DFT results

tetragonal B₂IrN₂NiY₂ (space group No. 115), neutral boron antisite on the nickel site, 32-atom cell | r²SCAN | density of states within about 0.4 eV of the Fermi level 0.274 states/eV per atom
hexagonal TaTe₈V₃ (space group No. 187), neutral tellurium-site vacancy (site 2 of 4), 36-atom cell, from the pure elements | MACE-MPA-0 (machine-learned potential) (remark: doubtful: it includes the strain energy of another functional's geometry) | formation energy 1.71 eV
monoclinic Hf₂SSe₅Zr (space group No. 8) | r2SCAN+D3(BJ) | volume 24.8 Å³ per atom
monoclinic C₅Ti₄Zr₂ (space group No. 12), niobium on the zirconium site, 1 in 6 | r2SCAN+D3(BJ) | density of states within about 0.4 eV of the Fermi level 0.448 states/eV per atom
CrSn4Se8 (space group R-3m), neutral B interstitial, 26-atom cell, from the pure elements | LDA (remark: doubtful: it includes the strain energy of another functional's geometry) | formation energy 1.12 eV
Mg4HgSeTe4 (space group I-4) | r²SCAN | elastic constant C33 51.80 GPa | elastic constant C44 20.73 GPa | Poisson's ratio (Hill average) 0.339 | longitudinal speed of sound in a polycrystal 3.626 km/s | transverse speed of sound in a polycrystal 1.790 km/s | elastic Debye temperature 187.7 K
tetragonal Cu₃In₄Mn (space group No. 139) | SevenNet-0 (machine-learned potential) (remark: doubtful: the cell and its end members may not have kept one structure) | energy of mixing from MnIn and CuIn in the P4/mmm structure 1.924 meV/atom
monoclinic Ge₄SiSn(010) surface (space group No. 8), 4.1 Å film, hydrogen-capped | HSE06 | electron affinity 2.71 eV
triclinic Ag₂HPS₄ (space group No. 1) | r²SCAN | lattice constant a 5.567 Å | lattice constant b 5.618 Å | lattice constant c 6.273 Å | density 3.934 g/cm³ | mean distance to the nearest neighbour 1.979 Å | mean distance from Ag to its 4 nearest neighbours 2.614 Å
NbS₂Te₂W, neutral tungsten-site vacancy in a sheet, 36-atom cell, from the pure elements | PBEsol | formation energy 3.17 eV
tetragonal GaPd₅Y (space group No. 123), cadmium on the gallium site, 1 in 4 | MACE-MPA-0 (machine-learned potential) | substitution energy 1.75 eV
Sc7CBr12 (space group R3), Se substituting for Br (site 3 of 4), 1 in 24 | r2SCAN-L | density of states within about 0.4 eV of the Fermi level 0.428 states/eV per atom
orthorhombic ordered Ga₀.₆Al₀.₄P(100) surface (space group No. 44), 5.8 Å film | PBEsol | electron affinity 5.17 eV
monoclinic Al₆CaCu₆ (space group No. 12), neutral aluminum-site vacancy (site 2 of 3), 26-atom cell | r2SCAN+D3(BJ)-ATM | density of states within about 0.4 eV of the Fermi level 0.324 states/eV per atom
RhSbO4 (space group I41md), neutral Rh vacancy, 24-atom cell | r²SCAN | mean outward shift of the defect site's first shell of neighbours 0.080 Å | largest shift of a host atom 0.132 Å
WMo3Se6Te2 (space group Pmm2), Sb substituting for Te, 1 in 4 | r2SCAN+D3(BJ) | substitution energy 1.35 eV
monoclinic CuF₄Na₂(010) surface (space group No. 14), 4.6 Å film | PBEsol | ionization potential 5.57 eV
hexagonal AgPbSm (space group No. 186) | r²SCAN | spin polarisation near the Fermi level 74.38 % | largest spin moment on one atom 5.355 μB
tetragonal AuNb₅Pd₄(110) surface (space group No. 123), 7.9 Å film | PBEsol | work function 4.34 eV
orthorhombic Co₃Si (space group No. 59) | PBEsol | volume 10.3 Å³ per atom
monoclinic CrGe₂LiO₆(010) surface (space group No. 15), 8.5 Å film | PBEsol+DMFT | largest lasting moment of a d shell in the paramagnet 2.931 μB | largest instantaneous moment of a d shell 3.066 μB
tetragonal CdSnTe₄Zn₂ (space group No. 82), indium on the cadmium site, 1 in 4 | PBEsol (remark: doubtful) | net spin moment of the cell 0.499 μB | largest spin moment on one atom 0.115 μB
Sr3SiO5 (space group I4/mcm), La substituting for Sr (10-fold site), 1 in 12 | LDA | theoretical widest gap near the Fermi level 3.941 eV | theoretical gap between filled and empty levels 0.000 eV
cubic inverse perovskite Ba₃NSn, neutral tin self-interstitial, 40-atom cell | r²SCAN | largest shift of a host atom 0.977 Å